Calculations on the reaction O-H* + SnMe4 → O-SnMe3* + CH4 (first ligand exchange) on hydroxylated rutile SnO$_2$(110) with 4.7 on-top OH and 4.7 bridging OH per square nanometre (1.29 nm² cell) with r²SCAN+rVV10 (remark: sensitive to the slab's thickness) yield a H-C distance at the transition state (a bond that the reaction forms) of 1.30 Å, a Sn-O distance at the transition state (a bond that the reaction forms) of 3.28 Å, a O-H distance at the transition state (a bond that the reaction breaks) of 1.37 Å, a Sn-C distance at the transition state (a bond that the reaction breaks) of 2.26 Å and a lower bound on the transition state's imaginary frequency of 937 cm-1.
Calculations on the reaction H2(g) + CH3* → H* + CH4(g) (exchange with a surface group; the molecule's H atom bonds to the surface group's C atom, and the rest of the molecule stays on the surface) at a surface Al atom on otherwise clean AlAs(110) surface (a neighbouring As bears H, 1.36 nm² cell) with r²SCAN+rVV10 yield a H-C distance at the transition state (a bond that the reaction forms) of 1.47 Å, a H-H distance at the transition state (a bond that the reaction breaks) of 1.00 Å, a Al-C distance at the transition state (a bond that the reaction breaks) of 2.09 Å and a lower bound on the transition state's imaginary frequency of 1016 cm-1.